Simulation summary

- SiO<sub>2</sub>(101) (α-cristobalite, 4.9 single silanols/nm²), band of the torsion of OH bonded to Si (mixed with the symmetric N-C stretch of CH3 bonded to N; the 2nd highest in wavenumber of 3 such; one mode per cell) at the reacting site after the step O-H* + SiMe2(NMe2)2 → O-SiMe(NMe2)2* + CH4, supercell cross-section 1.6 nm²: r²SCAN+rVV10 (remark: such values missed their lab check in r2SCAN+rVV10; the product may have lower forms) harmonic vibrational frequency 950 cm^-1
- α-Al2O3 [R-3c], interstitial H next to interstitial O, charge -1, C1 symmetry, local vibrational mode: the highest of 5, mainly a stretch of O-H: PBEsol at r²SCAN's lattice (remark: rough, as the stretch pulls hard on its neighbours) ω<sub>harm</sub> (80-site cell, 1 k-point) 2711 cm^-1
- p(2×2) buckled-dimer reconstruction of clean Si(100), band of the antisymmetric deformation of CH3 bonded to C (mixed with the antisymmetric deformation of CH3 bonded to N; scissor of CH2 bonded to C and N; 8 modes per cell) at the reacting site after the step Hf(NEtMe)4 → Hf(NEtMe)3* + NEtMe*, supercell cross-section 1.2 nm²: rev-vdW-DF2 (remark: the product may have lower forms) intensity-weighted harmonic frequency ΣI_iω_i/ΣI_i 1439 cm^-1
- beta-Si<sub>3</sub>N<sub>4</sub> [P6<sub>3</sub>/m, #176], C–C defect pair (C<sub>Si</sub>–C<sub>N</sub>), charge 0, Cs symmetry, local vibrational mode: the 2nd highest of 3, mainly a stretch of N-C, in a phonon gap: RPBE at r²SCAN's lattice (remark: its lab check passed, but had no case like this; may lie within the host's longitudinal optical band) harmonic frequency 775 cm^-1